1. gaseous SiMe2(SH), name: dimethyl(sulfanyl)silicon: ωB97M-V//ωB97X-D3(BJ) Si 3p AO contribution to the ionized MO (vertical ionization) 52 %, S 3p AO contribution to the ionized MO (vertical ionization) 16 %, Si 3s AO contribution to the ionized MO (vertical ionization) 14 %, H 1s AO contribution to the ionized MO (vertical ionization) 6 %, C 2p AO contribution to the ionized MO (vertical ionization) 6 %, rms radius of the orbital vacated by ionization without geometry relaxation 1.9 Å
2. an isolated pair of neutral Na and Zr atoms, lowest electronic state found, spin-unrestricted: scalar-relativistic r2SCAN difference between the numbers of majority- and minority-spin electrons at 1.1 Å 1, difference between the numbers of majority- and minority-spin electrons at 1.2 Å 3, difference between the numbers of majority- and minority-spin electrons at 1.3 Å 3, difference between the numbers of majority- and minority-spin electrons at 1.4 Å 3, difference between the numbers of majority- and minority-spin electrons at 1.5 Å 3, difference between the numbers of majority- and minority-spin electrons at 1.6 Å 3
3. ionizing electron–SnCl$_2$(NH$_2$)$_2$ collision producing SnCl$_2$(NH$_2$) + NH$_2$⁺ + 2e in the gas phase: PBE0-D3(BJ)//ωB97X-D3(BJ) (remark: not checked against measurements) E$_{th}$ (thermochemical, 0 K) 13.98 eV
4. gas-phase dissociative electron attachment e⁻ + SiCl2(OtBu) → SiCl2⁻ + OtBu: B2GP-PLYP-D3(BJ)//ωB97X-D3(BJ) (remark: not checked against measurements) E$_{th}$ (thermochemical, 0 K) 2.06 eV
5. two-atom system of uncharged S and Cl in free space, lowest electronic state found, relative to the separate atoms: scalar-relativistic MP2 (remark: not checked against measurements) interatomic potential at 1 Å 74.59 eV, interatomic potential at 1.1 Å 45.59 eV, interatomic potential at 1.2 Å 26.73 eV, interatomic potential at 1.3 Å 14.74 eV, interatomic potential at 1.4 Å 7.253 eV, interatomic potential at 1.5 Å 2.652 eV
6. Ga$_2$O$_3$ in the amorphous phase, Ga atom (bonded to 4 O; 2.59 Å from the defect) at interstitial H (charge -1; as a hydroxyl; nearest metals Ga at 2.4 Å, Ga at 2.5 Å, Ga at 2.5 Å, Ga at 2.6 Å and Ga at 2.7 Å): HSE06 on r2SCAN geometries (remark: such values missed their lab check; a learned potential made the glass; metals trap two of the electrons, and in HSE06 such forms are almost never as stable as charge +1; includes a lasting rearrangement of the glass) ⁷¹Ga quadrupole coupling C_Q (eQV_zz/h) 20.6 MHz
7. bare (001) surface of monoclinic HfO$_2$, surface Hf atom (bonded to 5 O, and to 2 O of the adsorbate; 1.1 Å below the adsorbate-free surface's top heavy atom) beside reacted acetic acid (split into C2H3O (on Hf and O) and OH (on Hf)), coverage 0.95 per nm²: r2SCAN on r2SCAN+rVV10 geometries (remark: the surface is metastable, as it has a lower form; other products may be lower) net Bader charge of the hafnium atom in the ground state 2.67 e, final-state Bader charge of Hf, including the core-hole charge 2.83 e
8. 2H-AlN, Li–H complex (Li$_\text{Al}$–H$_\text{i}$), in its lowest form at each charge: DD-r2SCAN (remark: not checked against measurements) lowest principal elastic dipole moment at charge 0 (positive sign: defect expands the lattice) 6.1 eV, P$_2$ (q = 0), elastic dipole tensor eigenvalue with P$_1$ ≤ P$_2$ ≤ P$_3$ (positive for expansion) 8.6 eV, maximum eigenvalue of the elastic dipole tensor P$_{ij}$ for q = 0 (positive = expansive) 9.4 eV
9. TiN(111), with a full layer of NH in the places of the next N, reaction N-H* + TiCl4 → N-TiCl3* + HCl (first ligand exchange), 0.93 nm² cell: r2SCAN+rVV10 length of the newly formed Ti-N bond in the product 1.89 Å
10. the gas-phase dissociative ionization e⁻ + Te(NMe2)(OH) → Te(OH)⁺ + NMe2 + 2 e⁻: r2SCAN-D4//ωB97X-D3(BJ) (remark: not checked against measurements) E$_{th}$ (thermochemical, 0 K) 10.31 eV
11. removal of one Cl from adsorbed cyclopentadienyltitanium trichloride by AlH$_2$* to give CpTiCl2* and AlH$_2$Cl* on Al-terminated Al$_3$Ti(110): optB88-vdW//rev-vdW-DF2 (remark: the same calculation in rev-vdW-DF2 missed its lab check; only an estimate, as no saddle converged) E$_{TS}$ − E$_{IS}$, with the reactants adsorbed separately as the initial state 0.43 eV
12. the aqueous oxidation of the Si-H bond of SiH2(SiH3)-H (a cluster model of silicon) by H2O2, 3 further explicit waters, etchant at 1 mol/L, one-step oxidation: PBE0-D3(BJ)/SMD//B3LYP-D4 (remark: this method missed its lab check) Gibbs free energy of the reactant complex relative to the separated reactants at 25 °C 29.0 kJ mol⁻¹, ΔG$_{TS}$ vs. isolated reactants (Si–O + H–O formation, Si–H + O–O scission, T = 25 °C) 132.1 kJ mol⁻¹, product-complex free energy at 25 °C, referenced to the free reactants -389.3 kJ mol⁻¹
13. a-InGaO (In:Ga = 1:5), Ga atom (bonded to 4 O at 1.82 to 1.85 Å) (the higher in coupling of 2 such), defect-free, quenched sample 2: r²SCAN (remark: such values missed their lab check; a learned potential made the glass) ⁷¹Ga quadrupole coupling C_Q (eQV_zz/h) -9.3 MHz, quadrupolar asymmetry parameter η$_Q$ 0.59
14. gaseous W(CO)2(N2)⁻, doublet, anion of: dicarbonyl(dinitrogen)tungsten: B2GP-PLYP-D3(BJ)//ωB97X-D3(BJ) relative electronic energy of the quartet state (doublet = 0) 0.84 eV
15. two-atom system of uncharged Al and Pb in free space, lowest electronic state found, classical scattering by the repulsive part of the potential, Pb striking Al at rest, by laboratory energy: scalar-relativistic r2SCAN (remark: not checked against measurements) cross-section for nuclear stopping at an energy of 868 eV 740 eV Å², cross-section for nuclear stopping at an energy of 2604 eV 1370 eV Å², cross-section for nuclear stopping at an energy of 8679 eV 2370 eV Å², cross-section for nuclear stopping at an energy of 26038 eV 3540 eV Å²
16. glassy AlF$_3$, reaction Al* + 3 F* + 3 HBr(g) → Al vacancy + AlBr3(g) + 3 HF(g) at a top Al atom (originally bonded to 5 F), 1.39 nm² cell: r2SCAN+rVV10 (remark: this method missed its lab check on which materials etch; one site of one small amorphous model) overall reaction energy per removed atom 5.06 eV